Simulation summary

According to r2SCAN, IrO6W in P21/c has a ΔEf of -1.40 eV atom⁻¹.
At the r2SCAN level, AgAlCa6 in I4/mmm shows an occupation n_4d per Ag atom of 9.9, a barycentre of the filled part of the Ag 4d band referenced to the Fermi energy of -4.75 eV, an occupation n_3p per Al atom of 3.5 and a barycentre of the filled part of the Al 3p band referenced to the Fermi energy of -1.17 eV.
According to r2SCAN, CoGa4Ir3 in I4/mmm has an occupation n_3d per Co atom of 7.9, a barycentre of the filled part of the Co 3d band referenced to the Fermi energy of -2.18 eV, an occupation n_5d per Ir atom of 8.1, a barycentre of the filled part of the Ir 5d band referenced to the Fermi energy of -3.51 eV, an occupation n_4s per Ga atom of 1.0 and a barycentre of the filled part of the Ga 4s band referenced to the Fermi energy of -8.46 eV.
At the HSE06 level, Au2BaSSe3Sn in P1 shows a computed E_gap of 1.33 eV.
At the r2SCAN+rVV10 level, C16H16N2O2S2 in C2/c shows a conduction-band effective mass of 5.70 m_0.
According to r2SCAN, Ga4In3Pd4 in Immm has a ΔEf of -0.40 eV atom⁻¹.
At the r2SCAN level, Al3Cu2Hf3Pd in P-62m shows an atomic volume of 16.5 Å3/atom.
According to r2SCAN, Nb4InB2As in P-6m2 has a second-order elastic constant C11 of 280 GPa, a second-order elastic constant C12 of 103 GPa, a second-order elastic constant C13 of 112 GPa, a second-order elastic constant C33 of 293 GPa and a second-order elastic constant C44 of 135 GPa.
At the r2SCAN level, Ge4LaSc2 in Immm shows a mean imaginary part of the interband dielectric function from 800 to 2500 nm of 33.
At the r2SCAN level, Cr3Se5Tl in C2/m shows a Cr–Se nearest-neighbor distance of 2.49 angstrom and a Tl–Se nearest-neighbor distance of 3.28 angstrom.
At the r2SCAN level, CoLaSn3 in I4mm shows a partial DOS of La 5d states at EF per eV and La atom of 0.30, a partial DOS of La 4f states at EF per eV and La atom of 0.13, a partial DOS of Co 3d states at EF per eV and Co atom of 0.65, a partial DOS of Sn 5s states at EF per eV and Sn atom of 0.052 and a partial DOS of Sn 5p states at EF per eV and Sn atom of 0.23.
At the r2SCAN level, AgAu4Sn in C2/m shows a 400–700 nm absorption cross section per volume of a sphere in water in the small-particle limit of 21 μm²/μm³ and a 700–1350 nm absorption cross section per volume of a sphere in water in the small-particle limit of 2.3 μm²/μm³.
According to r2SCAN+rVV10, C7H10N2O5 in P21 has an effective electron mass in the a direction of 6.5 m_0 and an effective electron mass in the b direction of 9.8 m_0.
At the r2SCAN level, BaInF5 in Immm shows an occupation n_5p per Ba atom of 5.9, a band center ε_5p − E_VBM of occupied Ba states of -8.37 eV, an occupation n_5s per In atom of 0.4, a band center ε_5s − E_VBM of occupied In states of -3.84 eV, an occupation n_5p per In atom of 0.5 and a band center ε_5p − E_VBM of occupied In states of -2.11 eV.
According to r2SCAN, CaSn6Sr in R-3m has a NN Sn–Sn separation of 3.05 angstrom, a Ca–Sn nearest-neighbor distance of 3.35 angstrom and a Sr–Sn nearest-neighbor distance of 3.44 angstrom.
According to r2SCAN+U, Cl4O2PuTl2 in C2/m has an atomic volume of 26.1 Å3/atom.
According to r2SCAN, Ca3Ga7Ir4 in C2/m has a 450 nm reflectance of 55 %, a 550 nm reflectance of 55 %, a 633 nm reflectance of 61 % and a 650 nm reflectance of 62 %.
According to r2SCAN+rVV10, Br8Cs2Ge3 in C2/m has an average QTAIM atomic volume of Cs of 39.2 Å³, an average QTAIM atomic volume of Ge of 18.0 Å³ and an average QTAIM atomic volume of Br of 39.1 Å³.
At the r2SCAN+rVV10 level, CsCeCdSe3 in Cmcm shows a dE_g/dP of -12.5 meV/GPa, a computed bandgap volume deformation potential αV of 0.29 eV, a computed direct band gap deformation potential ∂Eg,dir/∂ln V of 0.28 eV, a d ln μ/d ln V of the magnetic moment μ of 0.05 and a modulus of hydrostatic compression of 23.1 GPa.
According to r2SCAN, CFeMgRu2 in P4/mmm has an atomic volume of 12.6 Å3/atom.
At the r2SCAN level, Cu3AsS4 in P-43m shows a second-order elastic constant C11 of 106 GPa, a second-order elastic constant C12 of 67.4 GPa and a second-order elastic constant C44 of 42.7 GPa.
According to r2SCAN, CuMg4Ni3 in P4/mmm has an imaginary part of the interband dielectric function at 0.5 eV of 105, an imaginary part of the interband dielectric function at 0.75 eV of 33, an imaginary part of the interband dielectric function at 1 eV of 21, an imaginary part of the interband dielectric function at 1.25 eV of 15, an imaginary part of the interband dielectric function at 1.5 eV of 13 and an imaginary part of the interband dielectric function at 2 eV of 12.
At the r2SCAN+rVV10 level, Tl4Ce3PuSe8 in R-3m shows a splitting between the top valence band and the next same-spin band of 0.00 eV and a splitting between the highest spin-up and highest spin-down valence states of 0.66 eV.
According to r2SCAN, lutetium hafnate in C2/m has a second-order elastic constant C46 of 19.2 GPa.
According to r2SCAN+rVV10, EuKS2 in R-3m has a second-order elastic constant C11 of 82.9 GPa, a second-order elastic constant C12 of 22.4 GPa, a second-order elastic constant C13 of 26.3 GPa, a second-order elastic constant C33 of 62.8 GPa, a second-order elastic constant C44 of 26.4 GPa and a second-order elastic constant C14 of 9.9 GPa.
At the r2SCAN level, AgCuZr4 in P4/mmm shows a 450 nm reflectance of 64 %, a 550 nm reflectance of 56 %, a 633 nm reflectance of 57 % and a 650 nm reflectance of 57 %.
At the r2SCAN level, IrPdZr2 in P21/m shows a mean Bader charge on zirconium atoms of 1.67 e, a mean Bader charge on iridium atoms of -2.00 e and a mean Bader charge on palladium atoms of -1.34 e.
At the r2SCAN level, Mg3O2Sc9 in P-3m1 shows a mean Bader charge on scandium atoms of 0.34 e, a mean Bader charge on magnesium atoms of 0.61 e and a mean Bader charge on oxygen atoms of -1.64 e.
According to r2SCAN+rVV10 shifted to the HSE06 gap, Cl4I2Rb2Ti in I4/mmm has a n(0) of 2.03, an electronic part of the relative permittivity (εel) of 4.14, a refractive index n (λ = 589 nm) of 2.26, a birefringence Δn at long wavelengths of 0.148, a Δn(589 nm) of 0.237 and a direct-transition absorption onset at α = 1 × 10⁴ cm⁻¹ of 2.50 eV.
At the r2SCAN level, CoCuPd2 in R-3m shows a bare Drude plasma energy of 6.51 eV, a smallest principal Drude plasma energy ħω_p of 5.90 eV, a localized surface plasmon resonance quality factor −ε1/ε2 at 633 nm of 0.48, a solar absorptance αs (opaque) of 30 %, a luminous transmittance of a 10 nm thick film of 20 % and an energy width ΔE of the hyperbolic window of 0.00 eV.
According to HSE06, C16H12BrNO3 in P-1 has a computed E_gap of 3.44 eV.
At the r2SCAN level, CaTaIr2Al in I-4m2 shows an electric field gradient Vzz at Ca of 2.46 ×10²¹ V/m², an EFG asymmetry parameter η at the Ca site of 0.00, a Ca NQCC (absolute value) of 2.43 MHz, a highest Ca NQR frequency of 0.520 MHz, an electric field gradient Vzz at Ta of 6.61 ×10²¹ V/m² and an EFG asymmetry parameter η at the Ta site of 0.00.